| compound | case | theory | remark | bond length d(O-C) [angstrom] | r(O_ads–Y_surf) [angstrom] | height relative to the topmost heavy atom of the surface before adsorption [angstrom] |
|---|---|---|---|---|---|---|
| bixbyite Y2O3(111) fluorinated to 3.1 bridge-bonded F atoms nm⁻² | O atom (in CHO2; bonded to C, and to Y of the surface) of reacted HCOOH (split into CHO2 (on Y) and H (on O)), surface coverage 0.52 nm⁻² | r2SCAN+rVV10 | other products may be lower | 1.24 | 2.36 | 0.9 |